{"compound": "Sr₂AgAl", "space_group": "P2₁/m, monoclinic", "method": "r2SCAN+SOC", "theoretical electronic band gap [eV]": 0.00}
{"compound": "AlBN₂", "space_group": "P4̄m2, tetragonal", "system": "neutral aluminum vacancy (V_Al), 32-atom supercell", "method": "DFT (LDA)", "remark": "doubtful", "theoretical widest DOS gap near the Fermi level EF [eV]": 2.467}
{"compound": "PtAuGa₂", "space_group": "P3̄m1, trigonal", "system": "silicon substituting for gallium (Si_Ga), doped with 5.56% silicon", "method": "r2SCAN+SOC", "density of states within about 0.4 eV of the Fermi energy [states/eV per atom]": 0.338}
{"compound": "Ti₃AuAl₂ (1 0 0)", "space_group": "Cmmm, orthorhombic", "system": "5.8 Å thick film", "method": "DFT-HSE06", "remark": "doubtful: it includes the strain energy of another functional's geometry", "surface energy per unit area [J m⁻²]": 1.89}